Calculated properties

crystal; space group; case; theory; remark; result
Nb10Mo; C2/m; (001) surface, 6.2 Å film; GGA-PBEsol; -; E_vac − EF 3.7 eV
intermetallic La2MnIr3; R-3m; neutral vacancy on the Ir sublattice, 24-atom supercell, referenced to the pure elements; GGA-PBEsol; -; formation energy E_f 2.4 eV
Ga2In3P4As; Cm; Ga-site Hg (site 2 of 2), 1 in every 6 substituted; r²SCAN; -; "calculated maximum gap around the Fermi energy 0.998 eV; calculated E_gap (HOMO-LUMO) 0.000 eV"
Pb4Zr3TiO12 (PZT 75/25); Cm; -; GGA-PBEsol; -; "Hill shear modulus 44.59 GPa; polycrystalline Young's modulus (Hill) 119.5 GPa; Poisson's ratio from the Hill-averaged bulk and shear moduli 0.340"
Y3PBi2; P-3m1; (10-10)-oriented surface, 10.9 Å thick layer; GGA-PBEsol; -; "average nearest-neighbor distance ⟨dNN⟩ 2.877 Å; film thickness (nucleus to nucleus) 10.26 Å; shortest interatomic distance 2.621 Å"
intermetallic Mg4CuZn; I422; (1 0 0)-oriented surface, 6.5 Å thick layer; mBEEF; doubtful; D(E) averaged from about 0.2 eV below to about 0.2 eV above EF 0.405 states/eV per atom
half-Heusler PtTiGe; -; Pt-site Y, 1 in every 8 substituted; r2SCAN+D3(BJ)-ATM; -; substitution energy E_sub 6.8 eV
Tl2Se5; -; (010) film, about 12 Å thick; HISS+SOC; -; ionization potential 5.1 eV